formula, space group, theory, result
Y2AgGe, Amm2, r²SCAN, mean atoms-in-molecules (AIM) basin volume for Y 17.2 Å3; mean atoms-in-molecules (AIM) basin volume for Ag 30.7 Å3; mean atoms-in-molecules (AIM) basin volume for Ge 31.5 Å3
ordered Ba0.5Sr0.5Pt4B, P6/mmm, r²SCAN, mean atoms-in-molecules (AIM) basin volume for Ba 20.4 Å3; mean atoms-in-molecules (AIM) basin volume for Sr 17.9 Å3; mean atoms-in-molecules (AIM) basin volume for Pt 19.2 Å3; mean atoms-in-molecules (AIM) basin volume for B 6.4 Å3
Nb2Ni2Pd, P4/mbm, r²SCAN, mean atoms-in-molecules (AIM) basin volume for Nb 13.4 Å3; mean atoms-in-molecules (AIM) basin volume for Ni 13.5 Å3; mean atoms-in-molecules (AIM) basin volume for Pd 18.3 Å3
ordered Hg0.25Zn0.75Se, Pmn2_1, r2SCAN+rVV10, mean atoms-in-molecules (AIM) basin volume for Hg 25.8 Å3; mean atoms-in-molecules (AIM) basin volume for Zn 14.6 Å3; mean atoms-in-molecules (AIM) basin volume for Se 30.4 Å3
C18H10Br2N2O4, P21/c, r2SCAN+rVV10, mean atoms-in-molecules (AIM) basin volume for C 9.3 Å3; mean atoms-in-molecules (AIM) basin volume for H 5.2 Å3; mean atoms-in-molecules (AIM) basin volume for O 17.2 Å3; mean atoms-in-molecules (AIM) basin volume for N 14.3 Å3; mean atoms-in-molecules (AIM) basin volume for Br 30.7 Å3
Pt(NH3)2(NO2)2, C2/m, r2SCAN+rVV10, mean atoms-in-molecules (AIM) basin volume for Pt 23.0 Å3; mean atoms-in-molecules (AIM) basin volume for O 14.8 Å3; mean atoms-in-molecules (AIM) basin volume for N 10.3 Å3; mean atoms-in-molecules (AIM) basin volume for H 2.9 Å3
Ag4In5, C2/m, r²SCAN, mean atoms-in-molecules (AIM) basin volume for Ag 20.9 Å3; mean atoms-in-molecules (AIM) basin volume for In 23.0 Å3
F6Ga2Mn, C2/c, r2SCAN+U, mean atoms-in-molecules (AIM) basin volume for Mn 10.2 Å3; mean atoms-in-molecules (AIM) basin volume for Ga 13.8 Å3; mean atoms-in-molecules (AIM) basin volume for F 15.8 Å3
Ge4Rh4Y3, Immm, r²SCAN, mean atoms-in-molecules (AIM) basin volume for Y 15.4 Å3; mean atoms-in-molecules (AIM) basin volume for Rh 21.4 Å3; mean atoms-in-molecules (AIM) basin volume for Ge 18.8 Å3
La2Rh4AgSb3, P-4m2, r²SCAN, mean atoms-in-molecules (AIM) basin volume for La 22.0 Å3; mean atoms-in-molecules (AIM) basin volume for Rh 20.9 Å3; mean atoms-in-molecules (AIM) basin volume for Ag 18.3 Å3; mean atoms-in-molecules (AIM) basin volume for Sb 22.2 Å3
ErNiP, P6_3/mmc, r²SCAN, mean atoms-in-molecules (AIM) basin volume for Er 14.6 Å3; mean atoms-in-molecules (AIM) basin volume for Ni 14.6 Å3; mean atoms-in-molecules (AIM) basin volume for P 19.8 Å3
FeNpO6Tl, P-31c, r2SCAN+U, mean atoms-in-molecules (AIM) basin volume for Tl 15.9 Å3; mean atoms-in-molecules (AIM) basin volume for Fe 7.7 Å3; mean atoms-in-molecules (AIM) basin volume for Np 14.0 Å3; mean atoms-in-molecules (AIM) basin volume for O 13.4 Å3
Ir5NbV4, P4/mmm, r²SCAN, mean atoms-in-molecules (AIM) basin volume for Nb 12.8 Å3; mean atoms-in-molecules (AIM) basin volume for V 9.0 Å3; mean atoms-in-molecules (AIM) basin volume for Ir 18.5 Å3
RuSbTe, Pmn2_1, r²SCAN, mean atoms-in-molecules (AIM) basin volume for Ru 18.3 Å3; mean atoms-in-molecules (AIM) basin volume for Sb 23.7 Å3; mean atoms-in-molecules (AIM) basin volume for Te 25.8 Å3
LiO3RbZn2, P4_2/mnm, r²SCAN, mean atoms-in-molecules (AIM) basin volume for Rb 22.1 Å3; mean atoms-in-molecules (AIM) basin volume for Li 2.7 Å3; mean atoms-in-molecules (AIM) basin volume for Zn 10.8 Å3; mean atoms-in-molecules (AIM) basin volume for O 14.8 Å3
IrOSc3, R-3c, r²SCAN, mean atoms-in-molecules (AIM) basin volume for Sc 11.0 Å3; mean atoms-in-molecules (AIM) basin volume for Ir 35.7 Å3; mean atoms-in-molecules (AIM) basin volume for O 11.9 Å3
Ba2MnTaS6, Fm-3m, r²SCAN, mean atoms-in-molecules (AIM) basin volume for Ba 26.0 Å3; mean atoms-in-molecules (AIM) basin volume for Mn 9.8 Å3; mean atoms-in-molecules (AIM) basin volume for Ta 11.7 Å3; mean atoms-in-molecules (AIM) basin volume for S 25.9 Å3
InNi2Sc2, Cmmm, r²SCAN, mean atoms-in-molecules (AIM) basin volume for Sc 11.4 Å3; mean atoms-in-molecules (AIM) basin volume for Ni 17.8 Å3; mean atoms-in-molecules (AIM) basin volume for In 28.4 Å3
(NH4)2Fe3(P2O7)2·2H2O, P21/c, r2SCAN+U+rVV10, mean atoms-in-molecules (AIM) basin volume for N 15.5 Å3; mean atoms-in-molecules (AIM) basin volume for H 2.3 Å3; mean atoms-in-molecules (AIM) basin volume for Fe 9.6 Å3; mean atoms-in-molecules (AIM) basin volume for P 2.8 Å3; mean atoms-in-molecules (AIM) basin volume for O 15.5 Å3
InPt3, I4/mmm, r²SCAN, mean atoms-in-molecules (AIM) basin volume for Pt 17.4 Å3; mean atoms-in-molecules (AIM) basin volume for In 12.9 Å3
As3ScSr3, Pnma, r2SCAN+rVV10, mean atoms-in-molecules (AIM) basin volume for Sr 20.8 Å3; mean atoms-in-molecules (AIM) basin volume for Sc 12.9 Å3; mean atoms-in-molecules (AIM) basin volume for As 43.7 Å3
LaO3PdRb, C2/m, r²SCAN, mean atoms-in-molecules (AIM) basin volume for Rb 24.6 Å3; mean atoms-in-molecules (AIM) basin volume for La 18.4 Å3; mean atoms-in-molecules (AIM) basin volume for Pd 17.4 Å3; mean atoms-in-molecules (AIM) basin volume for O 13.8 Å3
C12H10CuIN6, P-1, r2SCAN+rVV10, mean atoms-in-molecules (AIM) basin volume for Cu 15.1 Å3; mean atoms-in-molecules (AIM) basin volume for C 9.7 Å3; mean atoms-in-molecules (AIM) basin volume for N 13.3 Å3; mean atoms-in-molecules (AIM) basin volume for H 5.5 Å3; mean atoms-in-molecules (AIM) basin volume for I 46.9 Å3
In3Pd2PtZr3, P-62m, r²SCAN, mean atoms-in-molecules (AIM) basin volume for Zr 15.2 Å3; mean atoms-in-molecules (AIM) basin volume for Pd 23.8 Å3; mean atoms-in-molecules (AIM) basin volume for Pt 23.3 Å3; mean atoms-in-molecules (AIM) basin volume for In 19.8 Å3
Ba2Pd3PtSb4, P-4m2, r²SCAN, mean atoms-in-molecules (AIM) basin volume for Ba 25.8 Å3; mean atoms-in-molecules (AIM) basin volume for Pd 22.2 Å3; mean atoms-in-molecules (AIM) basin volume for Pt 25.1 Å3; mean atoms-in-molecules (AIM) basin volume for Sb 25.5 Å3
Zr2Pt3Si4, Cmce, r²SCAN, mean atoms-in-molecules (AIM) basin volume for Zr 14.2 Å3; mean atoms-in-molecules (AIM) basin volume for Pt 20.9 Å3; mean atoms-in-molecules (AIM) basin volume for Si 12.4 Å3
ordered Hf0.25Zr0.75Se2, R-3m, r2SCAN+rVV10, mean atoms-in-molecules (AIM) basin volume for Hf 13.1 Å3; mean atoms-in-molecules (AIM) basin volume for Zr 13.2 Å3; mean atoms-in-molecules (AIM) basin volume for Se 32.7 Å3
C8H14O10S2, P2_1, r2SCAN+rVV10, mean atoms-in-molecules (AIM) basin volume for C 7.4 Å3; mean atoms-in-molecules (AIM) basin volume for H 5.3 Å3; mean atoms-in-molecules (AIM) basin volume for O 16.2 Å3; mean atoms-in-molecules (AIM) basin volume for S 5.6 Å3
C16H14N2NiO5, P-1, r2SCAN+rVV10, mean atoms-in-molecules (AIM) basin volume for N 12.7 Å3; mean atoms-in-molecules (AIM) basin volume for H 5.6 Å3; mean atoms-in-molecules (AIM) basin volume for Ni 9.2 Å3; mean atoms-in-molecules (AIM) basin volume for C 9.3 Å3; mean atoms-in-molecules (AIM) basin volume for O 16.1 Å3
CsPS4Sn, Pnma, r2SCAN+rVV10, mean atoms-in-molecules (AIM) basin volume for Cs 37.5 Å3; mean atoms-in-molecules (AIM) basin volume for Sn 22.7 Å3; mean atoms-in-molecules (AIM) basin volume for P 9.7 Å3; mean atoms-in-molecules (AIM) basin volume for S 29.8 Å3
CoIn2O8Te, Cmmm, r2SCAN+U, mean atoms-in-molecules (AIM) basin volume for Co 7.8 Å3; mean atoms-in-molecules (AIM) basin volume for In 11.1 Å3; mean atoms-in-molecules (AIM) basin volume for Te 8.7 Å3; mean atoms-in-molecules (AIM) basin volume for O 12.7 Å3
Li3LaSb2, P-3m1, r²SCAN, mean atoms-in-molecules (AIM) basin volume for Li 3.9 Å3; mean atoms-in-molecules (AIM) basin volume for La 24.6 Å3; mean atoms-in-molecules (AIM) basin volume for Sb 51.5 Å3